Computed values

| Formula | Space group | Theory | Valence-band separation E_v1 − E_v2 [eV] |
|---|---|---|---|
| Ca2(HF)2(AsF6)(HF2)2F | P4_322, #95 | r²SCAN | 0.00 |